Simulation summary

Crystal & Space group & Case & Method & Result \\
\hline
VN & P6$_{3}$/mmc & (0001) in-plane biaxial strain of +1% & PET-OMat-S (machine-learned potential) & energy relative to the unstrained structure 3.689 meV per atom; average of the two in-plane principal stresses (tension taken as positive) 6.678 GPa \\
Sn$_{6}$SSe$_{3}$Te$_{2}$ & C2/m & (001) in-plane biaxial strain of -2.4% & GGA-PBEsol & energy relative to the unstrained structure 9.094 meV per atom; average of the two in-plane principal stresses (tension taken as positive) -2.238 GPa \\
ScSi$_{2}$TaO$_{8}$ & I-4m2 & (110) in-plane biaxial strain of -0.75% & MACE-MPA-0 (machine-learned potential) & energy relative to the unstrained structure 1.282 meV per atom; average of the two in-plane principal stresses (tension taken as positive) -2.561 GPa \\
MgZnHfSnO6 & R3 & +2.4% uniaxial strain along [0001], other dimensions held & PET-MAD-S 1.6 (machine-learned potential) & energy relative to the unstrained structure 5.067 meV per atom; uniaxial normal stress (compression negative) 5.824 GPa \\
Ge3Si & P-4m2 & -3% biaxial strain in the (100) plane, other dimensions held & PET-MAD-S 1.6 (machine-learned potential) & energy relative to the unstrained structure 23.30 meV per atom; average of the two in-plane principal stresses (tension taken as positive) -6.024 GPa \\
SiGe7 & P-43m & +1.6% biaxial strain in the (111) plane, other dimensions held & GGA-PBEsol & energy relative to the unstrained structure 6.233 meV per atom; average of the two in-plane principal stresses (tension taken as positive) 2.592 GPa \\
TiO$_{2}$ & P6$_{2}$22 & (10-10) in-plane biaxial strain of -1% & Buckingham (force field) & energy relative to the unstrained structure 0.787 meV per atom; average of the two in-plane principal stresses (tension taken as positive) -0.581 GPa \\
InAl$_{3}$NAs$_{3}$ & Cm & (001) in-plane biaxial strain of +1% & GFN1-xTB (tight binding) & energy relative to the unstrained structure 0.845 meV per atom; average of the two in-plane principal stresses (tension taken as positive) 0.691 GPa \\